Computed values

compound	case	theory	remark	core-level N 1s binding-energy shift (relative to N bonded to 2 C and Sb in gaseous Sb(NMe2)3) [eV]
(101) surface of α-cristobalite SiO2 with a single-silanol density of 4.9 nm⁻²	N atom (in C6H19N3Sb; bonded to 2 C and Sb) of reacted Sb(NMe2)3 (turned into C6H19N3Sb (with H from the slab, on O)), adsorption density 0.61 nm⁻²	PBEsol ΔSCF on r2SCAN+rVV10 geometries	not checked against measurements; other products may be lower; less sure, as electrons probably drifted into a level that the hole pulls down	0.00